Computed values

gaseous CoCl2(py)⁻, triplet, anion of: dichloro(pyridine)cobalt
functional: ωB97X-D3(BJ)
net Hirshfeld charge on the Co atom: -0.06 e
Hirshfeld net atomic charge on each chlorine: -0.47 e
Hirshfeld charge on the pyridine ligand: 0.00 e
Hirshfeld atomic spin population of cobalt: 1.93
Hirshfeld atomic spin population of each Cl: 0.04
Hirshfeld spin population on the pyridine ligand: 0.00

gas-phase dissociative electron attachment e⁻ + BH(OEt) → BH + OEt⁻
functional: B2GP-PLYP-D3(BJ)//ωB97X-D3(BJ)
remark: not checked against measurements
reaction threshold energy from thermochemistry at 0 K: 3.60 eV

free pair of neutral lanthanum atoms, ΔE = E$_{pair}$ − ΣE_atom, lowest electronic state identified
functional: scalar-relativistic ωB97M-V
remark: not checked against measurements
potential energy of interaction with the atoms 0.8 Å apart: 781.3 eV
potential energy of interaction with the atoms 0.9 Å apart: 496.6 eV
potential energy of interaction with the atoms 1 Å apart: 329.2 eV
potential energy of interaction with the atoms 1.1 Å apart: 226.2 eV
potential energy of interaction with the atoms 1.2 Å apart: 158.5 eV
potential energy of interaction with the atoms 1.3 Å apart: 111.8 eV

rhombohedral ZnInGaO$_4$ (IGZO) (R3m), Zn-site vanadium, ordered approximant, net defect charge +3 e, 1×10²⁶ defects/m³, e-ph scattering omitted
functional: r2SCAN + T-matrix and Boltzmann transport
remark: this method missed its lab check on dopants that give free carriers; the defect's scattering is probably a little low; the real, disordered material conducts heat much less well
average phonon-defect scattering rate at 0.5 THz: 0.13 ns⁻¹
average phonon-defect scattering rate at 1 THz: 2.4 ns⁻¹
average phonon-defect scattering rate at 1.5 THz: 20 ns⁻¹
average phonon-defect scattering rate at 2 THz: 200 ns⁻¹
average phonon-defect scattering rate at 3 THz: 85 ns⁻¹
average phonon-defect scattering rate at 4 THz: 120 ns⁻¹

reaction Co(acac)3* → Co(CH3C(O)CHC(CH2)O)(acac)2* + H* on Al/Co-terminated CoAl(110), acac: acetylacetonate
functional: RPBE//rev-vdW-DF2
remark: the reactant is unbound in this method, so this means little
activation barrier relative to the adsorbed reactant: 0.34 eV

the gas-phase dissociation WH2Cl4⁺ (rearranged) → WH2Cl3⁺ + Cl
functional: ωB97M-V//ωB97X-D3(BJ)
remark: not checked against measurements
dissociation energy at 0 K: 3.29 eV

In-Ga-Zn oxide (amorphous, 2:3:1 metal atomic ratio), Zn atom (neighbours O at 1.95, 2.11, 2.15, 2.26 and 2.38 Å; H at 1.76 Å; nearest metal Ga at 3.08 Å; 1.76 Å from the defect) at interstitial H (charge 0; as H on metal; nearest metals Zn at 1.8 Å, Ga at 2.6 Å, Ga at 2.7 Å, Ga at 2.9 Å and Zn at 3.1 Å)
functional: r²SCAN
remark: a learned potential made the glass; this form is never the stable one in HSE06
l = 0 component of the spin population in the atom's PAW augmentation sphere: 0.006 electrons
p contribution to the atom's net spin in its projector augmented-wave (PAW) sphere: 0.018 electrons
local d spin magnetization in the PAW sphere: 0.044 electrons

cubic ordered InAs$_{0.25}$P$_{0.75}$ (P$\bar{4}$3m), $\mathrm{Sb_{P}}$ center, ordered phase of the alloy, optimal growth conditions for incorporation, chemical potentials of -0.41 eV (Sb) and -0.7 eV (P) relative to their elemental references
functional: r2SCAN+rVV10 with HSE06 band edges
remark: the defect may not keep this charge in a larger cell; not checked against measurements
defect formation energy ΔH$_D$,q (q = +1, E$_F$ = E$_V$): 0.78 eV